| Compound | Space group | System | Method | Remark | Result |
|---|---|---|---|---|---|
| theta-Al2O3 | - | complex formed by a gallium dopant on an aluminum site and an aluminum vacancy defect, charge -2, spin 1/2, on the Al site with 4 O at a mean 1.77 Å and the Al site with 4 O at a mean 1.77 Å, about C1 symmetry, nucleus: O with 4 Al at 1.80 to 2.04 Å, 2.6 Å from the atom with the most spin | r2SCAN on HSE06 geometries | - | electric quadrupole interaction constant eQV_zz/h of O-17 -0.88 MHz; net spin within the atom's Voronoi cell 0.037 electrons |
| periclase (MgO) | - | technetium dopant on a magnesium site, charge 0, spin 1/2, about D4h symmetry, nucleus: O with 6 Mg at 2.09 to 2.10 Å, 4.7 Å from the atom with the most spin, mean of 8 alike | r2SCAN on HSE06 geometries | - | electric quadrupole interaction constant eQV_zz/h of O-17 -0.04 MHz; net spin within the atom's Voronoi cell 0.001 electrons |
| monoclinic ZrO2 | - | complex formed by a nitrogen dopant on an oxygen site and an yttrium dopant on a zirconium site, charge +3, spin 1/2, on the O site with 3 Zr at a mean 2.09 Å, about C1 symmetry, nucleus: O with 1 N at 1.36 Å and 3 Zr at 2.26 to 2.41 Å, 1.36 Å from the atom with the most spin | r2SCAN on HSE06 geometries | - | electric quadrupole interaction constant eQV_zz/h of O-17 -12.2 MHz; net spin within the atom's Voronoi cell 0.118 electrons |
| monoclinic HfO2 | P21/c | Ta on Hf's site next to Zr on Hf's site, charge 0, spin 1/2, about C1 symmetry, nucleus: O with 1 Ta at 2.01 Å and 2 Hf at 2.08 to 2.13 Å, 2.01 Å from the atom with the most spin | r2SCAN on HSE06 geometries | - | electric quadrupole interaction constant eQV_zz/h of O-17 -1.33 MHz; net spin within the atom's Voronoi cell 0.026 electrons |
| ordered Hf0.5Zr0.5O2 | Pc, monoclinic | complex formed by a nitrogen dopant on an oxygen site and an yttrium dopant on a zirconium site, polar orthorhombic phase, Hf and Zr in alternate (001) planes, charge +3, spin 1/2, on the O site with 1 Hf and 2 Zr at a mean 2.11 Å, about C1 symmetry, nucleus: O with 1 N at 1.33 Å, 2 Hf at 2.24 to 2.25 Å and 1 Zr at 2.69 Å, 1.33 Å from the atom with the most spin | r2SCAN on HSE06 geometries | - | electric quadrupole interaction constant eQV_zz/h of O-17 -11.5 MHz; net spin within the atom's Voronoi cell 0.209 electrons |
| alpha-quartz GeO2 | P3_121, trigonal | complex formed by an yttrium dopant on a germanium site and an yttrium dopant on a germanium site, charge -1, spin 1/2, about C1 symmetry, nucleus: O with 2 Ge at 1.77 to 1.93 Å and 1 Y at 2.37 Å, part of the defect, 2.42 Å from the atom with the most spin | HSE06 | this charge is never the stable one; the sign means little, as η is near 1 | electric quadrupole interaction constant eQV_zz/h of O-17 -5.83 MHz; EFG asymmetry (Vxx − Vyy)/Vzz 0.93 |
| α-quartz SiO2 | P3221 | S on O's site next to a vacancy of Si, charge +1, spin 1/2, about C1 symmetry, nucleus: O with 1 Si at 1.59 Å, 2.07 Å from the atom with the most spin | DD-PBE0 on HSE06 geometries | this charge is never the stable one; the sign means little, as η is near 1 | electric quadrupole interaction constant eQV_zz/h of O-17 -5.36 MHz |